Calculated properties

formula & symmetry & system & theory & result \\
\hline
beta-MoB & Cmcm & -0.5% biaxial strain in the (100) plane & r²SCAN & longest distance from B to its first shell of neighbours 1.839 Å; strain normal to the (100) plane 0.368 % \\
C$_{5}$H$_{5}$BO$_{4}$ & P2$_{1}$/c, #14 & -2.4% (001) biaxial strain & r2SCAN+D3(BJ) & longest distance from B to its first shell of neighbours 1.363 Å \\
FeB-type MnB & Pnma & +1.5% uniaxial strain along [010] & GGA-PBEsol & longest distance from B to its first shell of neighbours 1.815 Å; mean transverse strain -0.402 % \\
magnesium tetraboride & Pnma, #62 & +2.4% (100) biaxial strain & HSE & longest distance from B to its first shell of neighbours 1.835 Å; strain normal to the (100) plane -1.921 % \\
GaBN$_{2}$ & Aem2, #39 & - & r2SCAN+rVV10 & longest distance from B to its first shell of neighbours 1.473 Å \\
SrIr2B2 & Fddd & - & r²SCAN & longest distance from B to its first shell of neighbours 2.161 Å \\
BaBF$_{5}$ & Pmn2$_{1}$, #31 & - & HSE & longest distance from B to its first shell of neighbours 1.414 Å \\
Nb$_{3}$B$_{4}$ & Immm, #71 & under uniaxial strain of +2.4% in the [100] direction & r²SCAN & longest distance from B to its first shell of neighbours 1.877 Å; mean transverse strain -0.490 % \\